Simulation summary

## Ca4IrCu(0 0 1) slab in C2/c, #15, 5.3 Å film
optB88-vdW results
remark: doubtful
density of states within about 0.2 eV of the Fermi level: 0.672 states/eV per atom

## Sn2Se3 in P-3m1, sheet, 1 layer
r2SCAN+D3(BJ) results
density of states within about 0.2 eV of the Fermi level: 0.310 states/eV per atom

## CoPt2Al4 in R-3m, #166
GGA-PBEsol results
density of states within about 0.2 eV of the Fermi level: 0.184 states/eV per atom
shear modulus (Hill average): 85.20 GPa
Young's modulus (Hill average): 219.1 GPa
elastic constant C11: 290.9 GPa
elastic constant C12: 117.8 GPa
elastic constant C13: 109.1 GPa

## CaPtZn3 in Cmcm, #63
r²SCAN results
density of states within about 0.2 eV of the Fermi level: 0.334 states/eV per atom

## InGeTe3(0 1 0) slab in P21/m, #11, 6.4 Å film
r²SCAN results
remark: doubtful
density of states within about 0.2 eV of the Fermi level: 0.517 states/eV per atom

## CrMoCN in P3m1, #156
GGA-PBEsol results
density of states within about 0.2 eV of the Fermi level: 0.485 states/eV per atom
mean Fermi velocity: 4.193 10⁵ m/s

## LaRuNAs in P4/nmm, #129
BLYP results
density of states within about 0.2 eV of the Fermi level: 0.388 states/eV per atom

## Ta4WRu(1 1 0) slab in P4/mmm, #123, 4.5 Å film
HSE results
density of states within about 0.2 eV of the Fermi level: 0.848 states/eV per atom

## Co8Pt3(1 0 0) slab in C2/m, #12, 11.7 Å film
vdW-DF2 results
density of states within about 0.2 eV of the Fermi level: 1.269 states/eV per atom
spin polarisation near the Fermi level: -69.01 %
largest spin moment on one atom: 1.931 μB

## MgYAl4(10-10) slab in P-3m1, #164, 4.8 Å film
GAM results
remark: doubtful
density of states within about 0.2 eV of the Fermi level: 0.529 states/eV per atom

## SrNiCu2Ga4 in R-3m, #166
DFT-LDA results
density of states within about 0.2 eV of the Fermi level: 0.361 states/eV per atom

## V2PtSi2(1 0 0) slab in P4/mbm, #127, 6.2 Å film
GGA-PBEsol results
density of states within about 0.2 eV of the Fermi level: 0.833 states/eV per atom